Formula; Method; Result
AlAs/AlAs0.8125P0.1875 on AlP0.6875Sb0.3125(001); HSE06 + SOC; "conduction band offset Ec(AlAs0.8125P0.1875) − Ec(AlAs) -0.111 eV; valence band offset Ev(AlAs) − Ev(AlAs0.8125P0.1875) 0.057 eV; theoretical Eg(AlAs) 1.966 eV; theoretical Eg(AlAs0.8125P0.1875) 1.912 eV"
junction between Ga0.8125In0.1875As and Al0.375Ga0.625As0.9375Sb0.0625 grown on GaAs(001); HSE06 + SOC; "conduction band offset Ec(Al0.375Ga0.625As0.9375Sb0.0625) − Ec(In0.1875Ga0.8125As) 0.448 eV; valence band offset Ev(In0.1875Ga0.8125As) − Ev(Al0.375Ga0.625As0.9375Sb0.0625) 0.170 eV; theoretical Eg(In0.1875Ga0.8125As) 1.035 eV; theoretical Eg(Al0.375Ga0.625As0.9375Sb0.0625) 1.652 eV"